Calculated properties

4H-SiC in P63mc, interstitial Ir, 4H polytype, charge +2, spin 1/2, about Cs symmetry, nucleus: C with 4 Si at 1.86 to 2.04 Å and 1 Ir at 2.22 Å, 2.22 Å from the atom with the most spin
functional: PBEsol on HSE06 geometries
remark: this charge is never the stable one; sensitive to the k-mesh
isotropic ¹³C hyperfine coupling a: 23.7 MHz
axial ¹³C hyperfine coupling b (A∥ = a + 2b): 5.56 MHz
net spin on the atom (in its Voronoi cell): 0.062 electrons

clean NiSi(010) (Pnma setting, b the shortest axis), C atom (bonded to H, 2 C and Mg; one of 5 alike) of adsorbed MgCp2 (with a ligand detached from its metal), surface concentration Γ = 0.89 nm⁻²
functional: RPBE ΔSCF on r²SCAN+rVV10 geometries
remark: not checked against measurements; the thin slab distorts; the surface is metastable, as it has a lower form; partly dissociated, with a bond stretched by over 18%; at best metastable, as a reacted form is lower; a charge-transfer final state, so the main line may lie higher
core-level C 1s binding-energy shift (relative to C bonded to H, 2 C and Mg in gaseous MgCp2, after adding the adsorbate-free surface's work function): -1.00 eV

wolfram (W), tungsten-vacancy-assisted migration of tungsten-site zirconium, path: the lowest for long-range travel
functional: RPBE
migration barrier: 1.71 eV

zinc-blende GaAs in F-43m, N on As's site next to Sn on Ga's site, charge -1, C3v symmetry
functional: HSE06 at r²SCAN's lattice
mean distance from N to 3 Ga neighbours (for the defect's N, 64-site cell, one k-point): 1.947 Å

β-Si3N4 in P63/m, C on N's site next to a vacancy of N, on the N site with 3 Si neighbours at a mean 1.73 Å and the N site with 3 Si neighbours at a mean 1.74 Å, net spin 1 μB at charge -1 and 0 μB at charge -2, in a metastable form at charge -2
functional: HISS
remark: the pair isn't bound at some charges; such values missed their lab check
vertical emission energy if radiative (electron capture at charge -1): 0.93 eV
vertical photoionization energy (electron release from charge -2): 3.37 eV
vertical emission energy if radiative (hole capture at charge -2): 3.25 eV
vertical photoionization energy (hole release from charge -1): 5.69 eV

the reaction CH3NCH* → CH2NCH* + H* on Al/Cu-terminated η2-CuAl(001) (axes b < c < a)
functional: RPBE//rev-vdW-DF2
remark: the barrier may be too low, as DFT didn't follow the whole path
activation barrier from the adsorbed reactant: 1.32 eV

amorphous In-Ga-Zn-O (In:Ga:Zn = 3:2:1), O atom (bonded to 2 In and 1 Ga; 3.46 Å from the defect) at interstitial H (charge -1; as a hydroxyl; nearest metals Ga at 2.3 Å, In at 2.3 Å, In at 2.6 Å, In at 2.9 Å and Ga at 2.9 Å)
functional: DFT (r2SCAN)
remark: such values missed their lab check; a learned potential made the glass; it may ionize in a larger cell; metals trap two of the electrons, and in HSE06 such forms are almost never as stable as charge +1
quadrupole coupling C_Q of ¹⁷O: 4.83 MHz
field-gradient asymmetry η: 0.32

hydroxylated monoclinic HfO2(001) slab carrying 7.6 bridging OH groups per square nanometer, loss peak (mostly the O-H stretch of weakly hydrogen-bonded OH bonded to two Hf) in the infrared difference spectrum (after less before, reacting groups only, field normal to the surface, 20 cm-1 line width) of the step O-H* + (O)2HfCl2* → (O)3HfCl* + HCl (earlier: HfCl4 binds at O-H and loses Cl as HCl, then the grafted group loses Cl as HCl to another O-H; one surface proton had also moved), slab model with a cell area of 1.1 nm²
functional: r²SCAN+rVV10
remark: not checked against measurements; the product may have lower forms
infrared intensity lost (per cell, as that of one line of the same height): 35 km/mol

non-crystalline In-Zn oxide of metal composition In:Zn = 1:5, O atom (bonded to 4 Zn; 3.48 Å from the defect) at interstitial H (charge -1; as a hydroxyl; nearest metals Zn at 2.4 Å, Zn at 2.5 Å, Zn at 2.7 Å, Zn at 2.8 Å and Zn at 2.8 Å)
functional: DFT (r2SCAN)
remark: such values missed their lab check; a learned potential made the glass; it may ionize in a larger cell; metals trap two of the electrons, and in HSE06 such forms are almost never as stable as charge +1
quadrupole coupling C_Q of ¹⁷O: 1.88 MHz
field-gradient asymmetry η: 0.51

the reaction Cu(CH3C(O)CHC(CH2)O)* → Cu* + CH3C(O)CHC(CH2)O* on Al/Cu-terminated θ-CuAl2(101)
functional: optB88-vdW//rev-vdW-DF2
remark: this method puts whole depositions too far uphill
reaction energy (each species adsorbed separately): -0.31 eV

Co(CH3NC(CH3)NCH2)(Me-amd) adsorbed on Co/Si-terminated CoSi2(110), Me-amd: N,N'-dimethylacetamidinate
functional: rev-vdW-DF2
remark: this method missed its lab check
formation energy (against Co(s), CH4(g), NH3(g) and H2(g)): 7.11 eV

a single P adatom on Fe(100)
functional: RPBE
remark: the same calculation in r2SCAN+rVV10 missed its lab check on barriers
hopping diffusion barrier in the easiest direction: 1.161 eV